Simulation summary

Calculations on Ge2IrNi (Pmc21, #26) with TASK yield a DOS within ~0.2 eV of EF of 0.270 states/eV per atom.
Calculations on HfSbTe (Immm, #71) with HSE06 yield a DOS within ~0.2 eV of EF of 0.121 states/eV per atom.
With optB88-vdW, we obtain for the (110) FeIr2Rh surface (Pmm2, #25) (6.5 Å film) (remark: not the ground state) a DOS within ~0.2 eV of EF of 1.225 states/eV per atom, an electron spin polarization in an energy window around EF of 1.75 % and a largest local spin magnetic moment μ_spin of 2.690 Bohr magnetons.
With PBEsol, we obtain for the (110) Ag3La4Pd surface (P4/mmm, #123) (7.9 Å film) a DOS within ~0.2 eV of EF of 1.158 states/eV per atom.
With HSE06, we obtain for CaSnZn (P63mc, #186) a DOS within ~0.2 eV of EF of 0.074 states/eV per atom.
With PBEsol, we obtain for the (10-10) Au2InY surface (P63/mmc, #194) (12.2 Å film) (remark: doubtful) a DOS within ~0.2 eV of EF of 0.542 states/eV per atom.
Calculations on AgIn2Ni (Imm2, #44) with optB86b-vdW yield a DOS within ~0.2 eV of EF of 0.444 states/eV per atom and a mean Fermi velocity ⟨vF⟩ of 7.308 10⁵ m/s.
With HSE06, we obtain for the (001) VW2 surface (I4/mmm, #139) (18.5 Å film) a DOS within ~0.2 eV of EF of 0.716 states/eV per atom.
With optB88-vdW, we obtain for the (110) C5NbTa2V2 surface (I4/mmm, #139) (8.7 Å film) a DOS within ~0.2 eV of EF of 0.522 states/eV per atom.
With r2SCAN, we obtain for the (010) Mo2V3W3 surface (Immm, #71) (10.9 Å film) a DOS within ~0.2 eV of EF of 0.711 states/eV per atom.
With PBEsol, we obtain for a (001) film of CeTeCl (about 8 Å thick, with S for the outermost Te) a DOS within ~0.2 eV of EF of 2.615 states/eV per atom, an electron spin polarization in an energy window around EF of 100 % and a largest local spin magnetic moment μ_spin of 1.007 Bohr magnetons.
With r2SCAN, we obtain for B11 AuTi a DOS within ~0.2 eV of EF of 0.503 states/eV per atom and a mean Fermi velocity ⟨vF⟩ of 4.439 10⁵ m/s.